compound; functional; remark; result
pathway for BF insertion into the H3Si-SiH3 bond; OrbMol (a learned potential, on PBE0 structures); -; "reaction energy -140.24 kJ/mol; singlet-triplet gap of the attacker 262.59 kJ/mol"
C-doped a-Ti0.62(Si,Ge)0.38/Si0.5Ge0.5 contact sample 1 (dopant on Si site 2, plane 4, coordination: 2 Ge + 2 Si); HSE06+SOC; -; "segregation energy from the bulk -0.167 eV; shift of the electron barrier 0.0515 eV"
AlF + H3Ge–Br insertion reaction; OrbMol (a learned potential, on PBE0 structures); -; "binding energy of the complex 17.81 kJ/mol; reaction energy -148.88 kJ/mol"
Σ3(111) grain boundary in Co with a vacancy at the compressed site (7-fold supercell); r2SCAN (our DFT code, on a learned potential's structure); -; specific resistance 0.3294 fΩ m²
in-film Se-on-Si substitution with 5 Ti and 2 Si neighbours at the a-Ti0.50Si0.50-on-Si contact (site 2, wide sample 4); a tunnelling model on HSE06+SOC; -; log10 of the contact resistivity in Ω cm² -9.25
oxygen on a monolayer of Re on Os on Pd(111) at -2% strain; r2SCAN (our DFT code); may be unconverged; change in work function at 1/4 ML 0.16 eV
Se for Si in plane 4 (site 2, with 2 Ge and 2 Si as neighbours) at a contact of amorphous Ti0.50(Si,Ge)0.50 on Si0.5Ge0.5, sample 13; DFT (r2SCAN); -; "volume added by the dopant 7.63 Å³; energy left once the dopant is taken out 0.00056 eV; volume change left once the dopant is taken out, in size 0.16 Å³"
sample 11 of the Si/amorphous Ti0.50Si0.50 junction with Si replaced by As at site 10 of the film (neighbour shell of 5 Ti and 2 Si); PET-MAD (a learned potential, unrelaxed); -; segregation energy from the bulk -0.246 eV
pathway for GeH2 insertion into the H3Ge-OH bond; CCSD(T) at the basis limit; -; "binding energy of the complex 63.28 kJ/mol; insertion barrier -3.80 kJ/mol; reaction energy -174.92 kJ/mol"
O/Al/Pd/Al(111) at +2% strain; r2SCAN (VASP); -; "O adsorption energy at 1/4 ML -4.79 eV; O adsorption energy from 1/4 to 1/2 ML -5.00 eV; O adsorption energy from 1/2 to 1 ML -5.79 eV; change in work function at 1/4 ML 0.11 eV; upright O vibration at 1/4 ML 437 cm⁻¹"
silicon contacted by amorphous Co0.50Si0.50 (sample 3) with B in place of Si at site 1 of plane 4 (4 neighboring Si atoms); DFT (r2SCAN); -; "volume added by the dopant -10.4 Å³; energy left once the dopant is taken out -0.021 eV; volume change left once the dopant is taken out, in size 0.77 Å³"
S substituting for Si in plane 1 (site 1, 1 Ti, 2 Ge and 2 Si neighbors) of the amorphous Ti0.50(Si,Ge)0.50/Si0.5Ge0.5 interface (wide sample 3); PET-MAD (a learned potential, unrelaxed); -; segregation energy from the bulk -1.16 eV
oxygen on the (0001) face of zirconium after a 300-langmuir dose of O2 at 600 K; PET-MAD (a learned potential); -; "adsorption energy of the last O atoms -6.46 eV; mean O adsorption energy -6.82 eV"
Mo Σ5(310) GB with C_i (site 1) + S_Mo (tight site); r2SCAN (CP2K, on a learned potential's structure); -; specific resistance 1.781 fΩ m²
silicon contacted by amorphous Ni0.50Si0.50 (sample 4) with Sb in place of Si at site 2 of plane 2 (4 neighboring Si atoms); r2SCAN (VASP, relaxed); -; "segregation energy from the bulk -0.828 eV; shift of the electron barrier -0.386 eV; volume added by the dopant 8.08 Å³"
Si hopping along Si⁰-Si²⁺-O at a Si(001)/SiO2 interface, model A (entry 47: Si-Si 2.36 Å, Si-O-Si 147°); hybrid DFT (HSE06); -; "formation energy relative to the atom in crystalline Si 4.61 eV; energy change in the hop -1.39 eV; migration barrier 0.0866 eV"